{"formula": "self-diffusion along the symmetric tilt grain boundary of hcp Ti (boundary plane (10-12), tilt axis [1-210])", "xc": "DFT-r2SCAN", "remark": "this method missed its lab check; the host has moments that may be an artifact", "migration barrier of the Ti self-interstitial (along [1-210]) [eV]": 0.23, "migration barrier of the Ti self-interstitial (along [10-1-1]) [eV]": 0.47}